Simulation summary

| Formula | System | Method | Remark | Result |
|---|---|---|---|---|
| MoO2F on the (110) surface of molybdenum precovered with 7.1 carbon atoms per nm² | 1.12 nm² cell | RPBE//rev-vdW-DF2 | the same calculation in rev-vdW-DF2 missed its lab check on clean surfaces; the surface itself rearranges; the layer has a lower arrangement that the search missed; the search may have missed a lower arrangement of the layer; may include a further rebuilding of the surface | adsorption energy ΔE_ads (exothermic negative) -4.63 eV; change in E_ads with respect to the pristine surface (positive = less strongly bound) -0.81 eV |
| SiBr3N(CH3)2 on Si-terminated TiSi(210) (b < c < a setting) | - | RPBE//rev-vdW-DF2 | the same calculation in rev-vdW-DF2 missed its lab check | adsorption energy ΔE_ads (exothermic negative) 0.22 eV; formation energy relative to CH4(g), NH3(g), SiH4(g), HBr(g) and H2(g) 0.15 eV |
| N adatom on freestanding monolayer WS2 | coverage 0.72 per nm² | ωB97M-V//r2SCAN+rVV10 | not checked against measurements; at best metastable, as a reacted form is lower in r2SCAN+rVV10 | adsorbate binding energy E_b (more negative = stronger binding) -0.75 eV; E(adsorbate/surface) − E(surface) − ½E(N2) 4.25 eV |
| HfCl4 on the pristine trigonal α-quartz SiO2 (0001) surface closed by siloxane bridges | coverage 0.70 per nm², intact | RPA@PBEsol//r2SCAN+rVV10 | not checked against measurements | adsorbate binding energy E_b (more negative = stronger binding) -0.30 eV |
| Cu(hfac)2 adsorbed on Al-terminated θ-CuAl2(001) precovered with 2.7 C2H5 per nm² | 1.83 nm² cell, hfac: hexafluoroacetylacetonate | optB88-vdW//rev-vdW-DF2 | the same calculation in rev-vdW-DF2 missed its lab check on clean surfaces; the surface itself rearranges; it may split as it lands | adsorption energy ΔE_ads (exothermic negative) -6.35 eV |
| trisilylamine adsorbed on Si(111), with one CH3 on each top Si atom | coverage 0.87 per nm², intact | RPBE-D3//r2SCAN+rVV10 | not checked against measurements | adsorbate binding energy E_b (more negative = stronger binding) -0.37 eV |
| Mo/N-terminated β-Mo2N(001) with adsorbed N2 | - | RPBE//rev-vdW-DF2 | the same calculation in rev-vdW-DF2 missed its lab check | adsorption energy ΔE_ads (exothermic negative) -0.55 eV; ΔE_f [NH3(g)/H2(g) reference] 1.06 eV |
| HCl on an otherwise clean Cu(100) surface | coverage 0.99 per nm², intact | RPA@PBEsol//r2SCAN+rVV10 | not checked against measurements; at best metastable, as a reacted form is lower in r2SCAN+rVV10 | adsorbate binding energy E_b (more negative = stronger binding) -0.07 eV |
| (2,4-dimethylpentadienyl)(ethylcyclopentadienyl)ruthenium adsorbed on TiN(111), with a full layer of O in the places of the next N, and H on one O in three | coverage 1.08 per nm², intact | vdW-DF2 | not checked against measurements; an idealized termination | adsorbate binding energy E_b (more negative = stronger binding) -1.11 eV |
| MoO2Cl2 adsorbed on the Si-terminated Mo5Si3(110) surface | - | optB88-vdW//rev-vdW-DF2 | the same calculation in rev-vdW-DF2 missed its lab check | adsorption energy ΔE_ads (exothermic negative) -2.56 eV; formation energy ΔE_f with respect to solid molybdenum and gaseous HCl, H2O and H2 -3.41 eV |
| AlEt3 adsorbed on hydroxylated monoclinic HfO2(-111), with 2.3 terminal OH, 2.3 bridging OH and 2.3 H2O per nm² | coverage 0.76 per nm², intact | HSE06-D3//r2SCAN+rVV10 | not checked against measurements; counts from the monomer, though the vapour can be largely dimers; a bond of the surface opens | adsorbate binding energy E_b (more negative = stronger binding) -1.96 eV |
| adsorbed H2 on the Al-terminated (100) surface of RuAl at a preadsorbed Al coverage of 7.4 atoms nm⁻² | 1.07 nm² cell | r2SCAN+rVV10//rev-vdW-DF2 | the same calculation in rev-vdW-DF2 missed its lab check on clean surfaces; a stray imaginary mode, so a lower structure may lie near | adsorption energy ΔE_ads (exothermic negative) -0.09 eV; change in E_ads with respect to the pristine surface (positive = less strongly bound) -0.04 eV |
| hydroxylated α-Al2O3(0001) (15.3 bridging OH per nm²) with adsorbed NbF5 | coverage 0.73 per nm², intact | HSE06-D3//r2SCAN+rVV10 | not checked against measurements; counts from the monomer, though the vapour can be largely dimers; a bond of the surface opens | adsorbate binding energy E_b (more negative = stronger binding) -1.82 eV |
| SiH4(ads) on C54-TiSi2(111) (Si-term., 17.6 Ti/nm² preadsorbed) | 1.36 nm² cell | rev-vdW-DF2 | this method missed its lab check on clean surfaces; an adsorbed state may be short-lived; it may split as it lands | adsorption energy ΔE_ads (exothermic negative) -0.47 eV |
| H2O on the (111) surface of rhodium precovered with 7.0 chlorine atoms per nm² | 1.01 nm² cell | RPBE//rev-vdW-DF2 | the same calculation in rev-vdW-DF2 missed its lab check on clean surfaces | adsorption energy ΔE_ads (exothermic negative) -0.08 eV; change in E_ads with respect to the pristine surface (positive = less strongly bound) 0.00 eV |
| SiHMe3 adsorbed on β-Si3N4(0001) with 6.0 OH and 6.0 NH per nm² | coverage 0.67 per nm², intact | HSE06-D3//r2SCAN+rVV10 | not checked against measurements; the surface is metastable, as it has a lower form | adsorbate binding energy E_b (more negative = stronger binding) -0.64 eV |
| hydroxylated bixbyite Y2O3(111) (3.1 bridging OH per nm²) with adsorbed H2O | coverage 0.52 per nm², intact | RPA+rSE@PBEsol//r2SCAN+rVV10 | not checked against measurements; at best metastable, as a reacted form is lower in r2SCAN+rVV10; a bond of the surface opens | adsorbate binding energy E_b (more negative = stronger binding) -0.99 eV |
| cyclo[CH(CH3)CH2CH2CH2CH2] adsorbed on Sc/Si-terminated ScSi(010) (axes c < a < b) | - | rev-vdW-DF2 | this method missed its lab check | adsorption energy ΔE_ads (exothermic negative) -0.66 eV; ΔE_f [CH4(g)/H2(g) reference] 3.34 eV |
| octafluorocyclobutane adsorbed on Ru(0001), with a full layer of H in fcc hollows | coverage 0.99 per nm², intact | rev-vdW-DF2 | not checked against measurements | adsorbate binding energy E_b (more negative = stronger binding) -0.28 eV |
| pyrrole adsorbed on bare anatase TiO2(101) | coverage 0.86 per nm², intact | HSE06-D3//r2SCAN+rVV10 | - | adsorbate binding energy E_b (more negative = stronger binding) -0.94 eV |
| Si2Cl6 on Ge(100)-(2×1) with each dimer atom capped by a single Cl | coverage 0.78 per nm², intact | ωB97M-V//r2SCAN+rVV10 | not checked against measurements | adsorbate binding energy E_b (more negative = stronger binding) -0.46 eV |
| SiMe2(NMe2)2 adsorbed on bare bixbyite In2O3(111) | coverage 0.56 per nm², intact | ωB97M-V//r2SCAN+rVV10 | not checked against measurements | adsorbate binding energy E_b (more negative = stronger binding) -1.95 eV |
| NiF2 on Ni/Si-terminated NiSi(111) | - | optB88-vdW//rev-vdW-DF2 | the same calculation in rev-vdW-DF2 missed its lab check; some starts fell apart, so it may be short-lived | adsorption energy ΔE_ads (exothermic negative) -4.37 eV; formation energy referenced to solid Ni and gas-phase HF and H2 -2.00 eV |
| Al(C2H5)3 on Al/Sc-terminated Al3Sc(111) | - | RPBE//rev-vdW-DF2 | the same calculation in rev-vdW-DF2 missed its lab check | adsorption energy ΔE_ads (exothermic negative) -0.05 eV; formation energy referenced to solid Al and gas-phase CH4 and H2 4.91 eV |
| W(CO)6 on an amorphous InGaZnO4 film surface with [OH] = 6.9 nm⁻² | coverage 0.86 per nm², intact | ωB97M-V//r2SCAN+rVV10 | not checked against measurements; one small patch, and a learned potential made the glass; the surface is metastable, as it has a lower form | adsorbate binding energy E_b (more negative = stronger binding) -0.75 eV |
| CH3CH(CH3)CH3 adsorbed on Al-terminated γ-TiAl(110) | - | RPBE//rev-vdW-DF2 | the same calculation in rev-vdW-DF2 missed its lab check | adsorption energy ΔE_ads (exothermic negative) 0.15 eV; ΔE_f [CH4(g)/H2(g) reference] 2.52 eV |
| EtSH adsorbed on Si0.5Ge0.5(100), with OH on each dimer's Si and H on its Ge, on alternate sides of the row | coverage 0.82 per nm², intact | r2SCAN+rVV10 | not checked against measurements; one random arrangement of the alloy | adsorbate binding energy E_b (more negative = stronger binding) -0.58 eV |
| POF3 adsorbed on Ir(111) precovered with 2.9 PF3 per nm² | 1.03 nm² cell | rev-vdW-DF2 | this method missed its lab check on clean surfaces | adsorption energy ΔE_ads (exothermic negative) -0.52 eV; change in E_ads with respect to the pristine surface (positive = less strongly bound) -0.10 eV |
| SiH2I2 adsorbed on the Si-terminated NbSi2(10-12) surface | - | r2SCAN+rVV10//rev-vdW-DF2 | the same calculation in rev-vdW-DF2 missed its lab check; an adsorbate has partly split; some starts fell apart, so it may be short-lived | adsorption energy ΔE_ads (exothermic negative) -1.60 eV; reaction energy to form it from the gases HI, SiH4 and H2 -3.01 eV |
| AlEt3 adsorbed on bare CoSi2(111), ending in a Si-Co-Si trilayer | coverage 0.91 per nm², intact | r2SCAN+rVV10 | not checked against measurements; counts from the monomer, though the vapour can be largely dimers; at best metastable, as a reacted form is lower in r2SCAN+rVV10 | adsorbate binding energy E_b (more negative = stronger binding) -1.02 eV |
| Me3Ga on the clean (10-10) face of AlN | coverage 1.08 per nm², intact | ωB97M-V//r2SCAN+rVV10 | not checked against measurements; partly dissociated, with a bond stretched by over 18%; at best metastable, as a reacted form is lower in r2SCAN+rVV10 | adsorbate binding energy E_b (more negative = stronger binding) -2.12 eV |
| surface-bound HBr on (10-11)-oriented hexagonal MoSi2 with silicon termination | - | r2SCAN+rVV10//rev-vdW-DF2 | the same calculation in rev-vdW-DF2 missed its lab check | adsorption energy ΔE_ads (exothermic negative) -0.30 eV |